Crystal  Theory  Length of the Al-S bond to the dissociating ligand before dissociation [angstrom]  Total Mayer-Wiberg bond order to the leaving ligand  Relaxed bond force constant k_relaxed for the bond that dissociates [N/m]  Total Bader charge of the departing ligand in the reactant complex [e]  Vertical bond dissociation energy, electronic energy only [kJ mol⁻¹]
the gas-phase reaction AlEt3(SMe2) → AlEt3 + Me2S  PBE0-D3(BJ)  2.510  0.46  54  0.03  105
gas-phase reaction Al(SH)3 → Al(SH)2 + SH  PBE0-D3(BJ)  2.176  1.03  225  -0.76  388